Computed values

crystal & space group & system & functional & remark & local p-channel spin population (PAW-sphere projection) [electrons] \\
\hline
rutile germania & - & N–N defect pair (NO–NO), charge 0, spin 1, about C2h symmetry, nucleus: O with 3 Ge at 1.88 to 1.92 Å, 2.69 Å from the atom with the most spin, mean of 4 alike & hybrid DFT (HSE06) & - & 0.014 \\
monoclinic zirconium dioxide & P2$_1$/c & substitutional Co on the Zr site (CoZr), charge -1, spin 2, about C1 symmetry, nucleus: O with 1 Co at 2.01 Å and 2 Zr at 2.03 to 2.04 Å, 2.01 Å from the atom with the most spin & hybrid DFT (HSE06) & - & 0.123 \\
A-lanthana & - & N–Si defect pair (NO–SiLa), charge +1, spin 1/2, on the O site with 6 La at a mean 2.73 Å, about Cs symmetry, nucleus: O with 4 La at 2.35 to 2.49 Å, 4.73 Å from the atom with the most spin & hybrid DFT (HSE06) & this charge is never the stable one & 0.016 \\
C-type yttria & - & substitutional Ni on the Y site (NiY), charge -2, spin 1/2, on the Y site with 6 O at a mean 2.28 Å, about C1 symmetry, nucleus: O with 3 Y at 2.16 to 2.22 Å, 2.95 Å from the atom with the most spin & hybrid DFT (HSE06) & - & 0.008 \\
HfSiO4 & I41/amd & Sn on Hf's site, charge +1, spin 1/2, about C1 symmetry, nucleus: O with 1 Si at 1.61 Å, 1 Sn at 2.22 Å and 1 Hf at 2.26 Å, 2.52 Å from the atom with the most spin & hybrid DFT (HSE06) & - & 0.042 \\
wurtzite AlN & P63mc & Si on Al's site next to a vacancy of N, charge -3, spin 1/2, about Cs symmetry, nucleus: N with 4 Al at 1.80 to 2.17 Å, 2.97 Å from the atom with the most spin & hybrid DFT (HSE06) & - & 0.017 \\
hexagonal boron nitride & - & C–Mg defect pair (CB–MgB), at the measured lattice, charge +1, spin 1/2, about C1 symmetry, nucleus: N with 3 B at 1.44 to 1.45 Å, 2.41 Å from the atom with the most spin & hybrid DFT (HSE06) & - & 0.028 \\
θ-Al2O3 & C2/m & Mg on Al's site next to Mg on Al's site, charge 0, spin 1, on the Al site with 6 O at a mean 1.93 Å and the Al site with 6 O at a mean 1.93 Å, about Ci symmetry, nucleus: O with 3 Al at 1.76 to 1.89 Å, 2.95 Å from the atom with the most spin, mean of 2 alike & hybrid DFT (HSE06) & - & 0.025 \\
hafnia (HfO$_2$) & Pca2$_1$ & N–N defect pair (NO–NO), charge +1, spin 1/2, on the O site with 3 Hf at a mean 2.10 Å and the O site with 3 Hf at a mean 2.10 Å, about C1 symmetry, nucleus: O with 4 Hf at 2.14 to 2.25 Å, 3.0 Å from the atom with the most spin & hybrid DFT (HSE06) & the electron may be partly the host's own & 0.005 \\
wurtzite GaN & P63mc & Mo on Ga's site, charge +2, spin 1/2, about Cs symmetry, nucleus: N with 1 Mo at 1.91 Å and 3 Ga at 2.01 to 2.05 Å, 1.91 Å from the atom with the most spin, mean of 2 alike & hybrid DFT (HSE06) & - & 0.004 \\
rutile stannic oxide & P4$_2$/mnm & In–N defect pair (InSn–NO), charge +3, spin 1/2, about C1 symmetry, nucleus: N with 2 O at 1.34 to 1.36 Å and 1 In at 2.29 Å, part of the defect and with the most spin & hybrid DFT (HSE06) & - & 0.438 \\
B4 zinc(II) oxide & - & substitutional Mn on the Zn site (MnZn), charge 0, spin 5/2, about C3v symmetry, nucleus: O with 3 Zn at 1.96 to 1.97 Å and 1 Mn at 2.04 Å, 2.04 Å from the atom with the most spin & hybrid DFT (HSE06) & - & 0.034 \\
beta-silicon nitride & P6$_3$/m & substitutional Bi on the Si site (BiSi), charge -2, spin 1/2, about Cs symmetry, nucleus: N with 2 Si at 1.66 to 1.67 Å and 1 Bi at 2.39 Å, 2.39 Å from the atom with the most spin, mean of 2 alike & hybrid DFT (HSE06) & - & 0.054 \\
IGZO (InGaZnO$_4$) & P2/m & Li–Li defect pair (LiZn–LiZn), Ga and Zn ordered in rows, charge -1, spin 1/2, about Cs symmetry, nucleus: O with 2 Ga at 1.86 to 2.12 Å and 2 Zn at 2.03 Å, 2.67 Å from the atom with the most spin & hybrid DFT (HSE06) & - & 0.037 \\
α-quartz silicon dioxide & - & Ga–Li defect pair ($\mathrm{Ga_{Si}}$–$\mathrm{Li_{i}}$), charge -1, spin 1/2, about C1 symmetry, nucleus: O with 2 Si at 1.60 to 1.61 Å, 3.35 Å from the atom with the most spin & hybrid DFT (HSE06) & this charge is never the stable one & 0.008 \\
cubic indium(III) oxide & - & Mg–Mg defect pair (MgIn–MgIn), charge -1, spin 1/2, on the In site with 6 O at a mean 2.18 Å and the In site with 6 O at a mean 2.19 Å, about C1 symmetry, nucleus: O with 2 Mg at 2.10 to 2.26 Å and 1 In at 2.27 Å, with the most spin & hybrid DFT (HSE06) & this charge is never the stable one & 0.654 \\
β-gallium(III) oxide & C2/m & Al–Mg defect pair (AlGa–MgGa), charge 0, spin 1/2, on the Ga site with 6 O at a mean 2.00 Å and the Ga site with 6 O at a mean 2.00 Å, about C1 symmetry, nucleus: O with 2 Ga at 1.81 to 1.82 Å and 1 Mg at 1.97 Å, 2.88 Å from the atom with the most spin & hybrid DFT (HSE06) & - & 0.023 \\
disilicon dinitride oxide (Si$_2$N$_2$O) & Cmc2$_1$ & P–P defect pair (PSi–PSi), charge +1, spin 1/2, about C1 symmetry, nucleus: O with 1 P at 1.50 Å, 2.22 Å from the atom with the most spin & hybrid DFT (HSE06) & this charge is never the stable one & 0.121 \\
anatase TiO2 & I41/amd & Co on Ti's site, charge -2, spin 3/2, about C2 symmetry, nucleus: O with 2 Ti at 1.83 to 1.92 Å and 1 Co at 2.02 Å, 2.02 Å from the atom with the most spin, mean of 2 alike & hybrid DFT (HSE06) & - & 0.020 \\
ZrSiO4 & I41/amd & Y on Zr's site next to a vacancy of O, charge 0, spin 1/2, about Cs symmetry, nucleus: O with 1 Si at 1.61 Å and 2 Zr at 2.15 to 2.30 Å, 1.61 Å from the atom with the most spin, mean of 2 alike & hybrid DFT (HSE06) & this charge is never the stable one & 0.044 \\
periclase (magnesia) & - & B–B defect pair (BMg–BMg), charge +1, spin 1/2, about C2 symmetry, nucleus: O with 1 B at 1.49 Å and 5 Mg at 2.10 to 2.41 Å, 1.49 Å from the atom with the most spin, mean of 2 alike & hybrid DFT (HSE06) & this charge is never the stable one & 0.045 \\
germanium-I & - & N–O defect pair ($\mathrm{N_{Ge}}$–$\mathrm{O_{i}}$), at the measured lattice, charge 0, spin 1/2, about C1 symmetry, nucleus: N with 3 Ge at 1.92 to 1.97 Å, part of the defect, 3.03 Å from the atom with the most spin & hybrid DFT (HSE06) & - & 0.053 \\
HZO (HfZrO$_4$) & Pc & Ga–H defect pair ($\mathrm{Ga_{Hf}}$–$\mathrm{H_{i}}$), polar orthorhombic phase, Hf and Zr in alternate (001) planes, charge +1, spin 1/2, about C1 symmetry, nucleus: O with 2 Hf at 2.05 to 2.12 Å and 1 Zr at 2.16 Å, 4.86 Å from the atom with the most spin & hybrid DFT (HSE06) & a lower, rearranged state exists & 0.019 \\